First-principles data

When Sn$_{3}$Ga$_{2}$La$_{3}$ (Cmcm) is calculated with r²SCAN, the D(E$_{F}$) with spin-orbit interaction is 0.32 per eV per atom.
In the lab, ReI3 (phase not stated) shows a density of 6.37 g/cm³ and a formation enthalpy of -10 kJ/mol (single crystal, 298 K). We ran r2SCAN+rVV10 on ReI$_{3}$ (P2$_{1}$/m) and found that its ΔE$_{hull}$ is 0.0 meV/atom, its E$_{coh}$ per atom is 3.16 eV atom⁻¹, its crystal density is 6.42 g/cc and its formation energy with SOC is -0.048 eV atom⁻¹.
We ran r²SCAN on PtAgLi$_{2}$Cl$_{8}$ (P$\bar{1}$) and found that its closest Pt–Cl contact distance is 2.33 Å, its closest Ag–Cl contact distance is 2.41 Å and its closest Li–Cl contact distance is 2.44 Å.
When NpRb$_{3}$O$_{4}$ (P2/c) is calculated with r²SCAN, the electron m* at 7° relative to the c axis is 8.4 m_0.
When Al$_{2}$PuK$_{2}$Sb$_{4}$ (C2/m) is calculated with r2SCAN+rVV10, the m$_{h}$* (∥ b) is 0.56 m_0, the hole effective mass at 4 degrees from the crystallographic c direction is 1.9 m_0 and the m$_{h}$* (4° from a*) is 7.9 m_0.
We ran r²SCAN on Cr$_{2}$FeTe$_{4}$ (C2/m) and found that its worst-axis ρ$_{0λ}$ is 85.2 ×10⁻¹⁶ Ω m² and its spin polarisation of the current is 60 %.
When SnPtS$_{4}$ (P2/m) is calculated with r2SCAN+rVV10, the hole effective mass at 4 degrees from the crystallographic c direction is 0.41 m_0, the m$_{h}$* (∥ b) is 2.4 m_0 and the m$_{h}$* (4° from a*) is 3.1 m_0.
When AlNiPt$_{2}$ (Cmmm) is calculated with r²SCAN, the density of electronic states at ε$_{F}$ is 0.56 per eV per atom.